We ran PBEsol + defect scattering theory on substitutional H (H_Al) in the off-centre configuration in CuAl [C2/m, no. 12] (Al site, Wyckoff position 2d, β = 125°) (remark: not checked against measurements) and found that its orientationally averaged specific residual resistivity (dilute limit) is 5.95 μΩ cm per at.%.
We ran PBEsol ΔSCF on r2SCAN+rVV10 geometries on a C atom (in C9H17HfN2; bonded to H, 2 C and Hf; one of 5 alike) of the adsorbed product of the step Si-H* + HfCp(NMe2)3 → Si-Hf(C5H5)(NMe2)2* + HNMe2 on Si(100)-(2×1), with one H on each dimer atom (coverage 0.85 per nm²) (remark: its lab check passed, but had no case like this; the product may have lower forms) and found that its C 1s XPS binding energy referred to the vacuum level of the surface before adsorption and calibrated to a single measured peak is 289.62 eV.
When gadolinium-doped wurtzite GaN (8.33% of cation sites) ((0001)-oriented film at -1% biaxial strain, single Ga₄₄Gd₄N₄₈ special quasirandom structure, lowest unconstrained polarization-switching path found for 48 formula units) is calculated with HSE06 on r2SCAN+rVV10 geometries (remark: 4f levels left out), the theoretical energy gap (at the transition state) is 3.08 eV.
We ran CCSD(T)//ωB97X-D3(BJ) on gaseous SiFCl2I (name: dichlorofluoroiodosilane) and found that its IE_v is 10.35 eV and its adiabatic ionization energy is 9.92 eV.
We ran PBEsol ΔSCF on HSE06 geometries on an As atom (bonded to 2 Ga at 2.48 to 2.50 Å and 2 In at 2.62 to 2.63 Å; 9.7 Å into the In0.5Ga0.5As from the interface) in a stack of Al₂O₃/In₀.₅Ga₀.₅As(001) stack (As-terminated substrate) (remark: atoms' shifts narrowly missed their lab check; one small model of the interface; the alloy is an ordered stand-in) and found that its As 3d chemical shift from the average binding energy in the bulk-like region of the In₀.₅Ga₀.₅As is 0.01 eV, its As 3d XPS shift (initial-state part, referenced to the average peak position inside the In₀.₅Ga₀.₅As) is 0.01 eV and its final-state (relaxation) component of the As 3d chemical shift referenced to the mean peak position inside the In₀.₅Ga₀.₅As is 0.00 eV.
When a single silicon atom substituted into the rhodium lattice 4.3 Å beneath the (111) face is calculated with BEEF-vdW on rescaled rev-vdW-DF2 geometries (remark: the same calculation in rev-vdW-DF2 missed its lab check on pure metals), the ΔE_sub (Si from Si(s), Rh to Rh(s)) is -1.16 eV.
We ran r2SCAN-D4//ωB97X-D3(BJ) on the gas-phase dissociative electron attachment e⁻ + C2F → CF + C⁻ (parent molecule: fluoroethynyl radical) (remark: not checked against measurements) and found that its thermochemical onset at 0 K is 3.94 eV.
When the reaction O-H* + Ru(cymene)(chd) → O-Ru(chd)(cymene·H)* (Ru(cymene)(chd) = (1,3-cyclohexadiene)(p-cymene)ruthenium) at a full inhibitor layer of acetic acid (bound by AcOH + OH* → C2H3O2* + H2O; 3.4 per nm²), less one molecule per cell, on amorphous SiO₂ with 4.1 OH/nm² (lateral cell area: 1.45 nm²) is calculated with r2SCAN+rVV10 (remark: an unconfirmed saddle; one patch of a glass that a learned potential made; the slab has a lower form), the H–C distance between the reacting atoms in the transition state is 1.34 angstrom, the Ru–O distance between the reacting atoms in the transition state is 2.25 angstrom, the O–H distance between the reacting atoms in the transition state is 1.29 angstrom and the Ru–C distance between the reacting atoms in the transition state is 3.01 angstrom.
We ran PBEsol ΔSCF on r2SCAN+rVV10 geometries on a C atom (bonded to 2 H and 2 C; C-C 1.50 to 1.53 Å; one of 2 alike) of gaseous cyclohexene (single molecule in vacuum) and found that its C 1s CEBE (vs. vacuum, calibrated to one measured line) is 290.56 eV and its C 1s binding energy shift relative to C bonded to 4 H in gas-phase CH₄ is -0.28 eV.
We ran RPBE//rev-vdW-DF2 on MoOI₂* → MoOI* + I* on the Si-terminated Mo₃Si(110) surface (remark: this method puts whole depositions too far uphill) and found that its reaction energy E_rxn, non-interacting separate adsorbates is 0.11 eV.
We ran a collision-limit estimate on ωB97M-V//PBE0-D3(BJ) on the gas-phase reaction Ir(thd)(C2H4)2 → Ir(thd)(C2H4) + C2H4 (thd: 2,2,6,6-tetramethyl-3,5-heptanedionato) (remark: not checked against measurements) and found that its upper limit of log10 k∞ (k∞ in s⁻¹) at 200 °C is -5.4, its upper limit of log10 k∞ (k∞ in s⁻¹) at 300 °C is -1.1 and its upper limit of log10 k∞ (k∞ in s⁻¹) at 400 °C is 1.9.
We ran optB88-vdW//rev-vdW-DF2 on the reaction cyclo[CH2CH2CH2CH2CH2]* → cyclo[CH2CH2CH2CH2CH]* + H* on Mo/N-terminated β-Mo2N(001) (remark: not checked against measurements) and found that its reaction energy E_rxn, non-interacting separate adsorbates is -0.12 eV.
We ran PBEsol + Landauer transport on the asymmetric 35.4° grain boundary (1 -4 1)/(-11 -4 5) (Σ27) in CsCl-type RuAl (remark: the same calculation in r2SCAN missed its lab check on pure metals' clean boundaries; a form of nearly equal energy has another resistance) and found that its Sharvin-corrected specific resistance is 1.56 fΩ m², its electron reflection coefficient R (mean), (1 4̄ 1) side incidence is 67.2 %, its electron reflection coefficient R (mean), (1̄1 4̄ 5) side incidence is 68.1 % and its Landauer conductance per unit area is 0.4326 ×10¹⁵ S/m².
When hydrogen interstitial (H_i) in a-InGaZnO₄ quenched at a rate of 3 K/ps (168-atom supercell, sample 7, E_F at the CBM, referenced to ½H₂) is calculated with DD-PBE0 (remark: a learned potential made the glass; the activation energy is too high, to judge by measurements), the E_f + E_m (lowest formation energy, long-range migration barrier), q = +1 is 0.79 eV.
We ran PBE0-D3(BJ)//ωB97X-D3(BJ) on e + SbHCl₂ → H + SbCl₂+ + 2e (dissociative ionization, gas phase) (remark: not checked against measurements) and found that its thermochemical onset at 0 K is 10.82 eV.
We ran r2SCAN+rVV10 on rock salt Al0.67Sc0.33N with Ga on 25% of the cation sites (stress-free, one quasi-random Al20Sc16Ga12N48 cell) and found that its a-axis lattice constant is 4.252 angstrom.
We ran optB88-vdW//r2SCAN+rVV10 on the reaction [C2H3O2]* + AlMe3 → Me* + [C2H3O2]AlMe2* (AlMe3 = trimethylaluminium) at a full inhibitor layer of acetic acid (bound by AcOH → C2H3O2* + ½ H2; 7.6 per nm²), less one molecule per cell, on clean Ru(0001) (lateral cell area: 1.57 nm²) (remark: not checked against measurements; a higher saddle may lie on the way; an unconfirmed saddle) and found that its ΔE_TS (vs. separated reactants) is 0.10 eV and its reaction barrier from the adsorbed state is 0.85 eV.
When LiNi₂Si [Fm3̄m, no. 225] is calculated with r2SCAN + Boltzmann transport with electron-phonon scattering (remark: this method missed its lab check on Hall coefficients for a constant mean free path), the ordinary R_H (295 K, B → 0) is 0.772 ×10⁻¹⁰ m³/C and the 295 K carrier Hall mobility (phonon scattering only) is 12 cm²/(V s).
When tetrakis(dimethylamido)hafnium adsorbed on a full inhibitor layer of trimethoxy(phenyl)silane (bound by SiPh(OMe)3 + H* → SiC8H11O2* + CH4O; 2.5 per nm²), less one molecule per cell, on amorphous HfO₂ with 6.7 OH/nm² (lateral cell area: 1.19 nm²) is calculated with transition-state theory on optB88-vdW//r2SCAN+rVV10 (remark: not checked against measurements; one patch of a glass that a learned potential made; the reference layer relaxed to a lower form; with estimated vibrations), the Arrhenius E_des for intact molecular desorption at 250 °C is 1.13 eV, the log10[k_des,mol (s⁻¹)] at 150 °C is 5.6, the log10[k_des,mol (s⁻¹)] at 250 °C is 8.2 and the log10[k_des,mol (s⁻¹)] at 350 °C is 9.9.
When pseudomorphic Cu/Os(0001) (3-layer film) is calculated with r2SCAN+rVV10, the vacuum level relative to the Fermi level is 4.54 eV, the shortest interfacial bond length to substrate Os is 2.63 angstrom, the q_Bader per atom (first layer) is 0.07 e, the abs(μ_spin) per atom (Hirshfeld, top layer) is 0.00 μ_B and the top-layer d-band center, ε_d − E_F is -2.30 eV.
We ran HSE06 on r2SCAN geometries on an O atom (bonded to 2 In and 2 Zn at 2.03 to 2.22 Å) in amorphous In-Zn oxide (In:Zn = 1:1) (defect-free, quenched sample 4) (remark: such values missed their lab check; a learned potential made the glass) and found that its nuclear quadrupole coupling constant C_Q of ¹⁷O is 2.00 MHz.
When the Oᵢ-C_{N} associate in β-Si₃N₄ (-1 charge state, on the nitrogen site with 3 silicon neighbors between 1.73 and 1.74 Å) is calculated with r2SCAN meta-GGA, the average net Bader charge of 3 silicon atoms at a distance of 2.1 Å from the defect centre is 3.00 e, the q_Bader(Si) for one atom 2.2 Å from the defect center is 3.10 e, the average net Bader charge of 2 nitrogen atoms at a distance of 2.5 Å from the defect centre is -2.29 e, the average net Bader charge of 2 nitrogen atoms at a distance of 2.8 Å from the defect centre is -2.31 e, the average net Bader charge of 3 nitrogen atoms at a distance of 3.2 Å from the defect centre is -2.31 e and the average net Bader charge of 2 nitrogen atoms at a distance of 3.5 Å from the defect centre is -2.32 e.
When a surface O atom (bonded to 2 Al, and to Si of the adsorbate; 0.2 Å above the adsorbate-free surface's top heavy atom; one of 3 alike) beside reacted SiH2I2 (split into SiH (on O), H (on Al) and 2 × I (on Al)) on bare (0001) surface of α-Al₂O₃ (0.73 nm⁻² coverage) is calculated with r2SCAN on r2SCAN+rVV10 geometries (remark: other products may be lower), the atoms-in-molecules (AIM) charge on O in the ground state is -1.67 e, the Bader charge on core-ionised O, counting the hole's positive charge is -0.96 e and the initial-state O 1s CLS range over like atoms (max − min) is 0.19 eV.
When the reaction SiHCl3(g) → SiCl3* + H* (dissociative adsorption) at the two atoms of one dimer (bare Ge and bare Ge) on otherwise H-covered Si(001)-2×1 (2.36 nm² cell) is calculated with rev-vdW-DF2//r2SCAN+rVV10 (remark: not checked against measurements), the adsorption energy before reaction, E(adsorbed) − E(separated) is -0.35 eV and the product energy referenced to the separated reactants is -1.70 eV.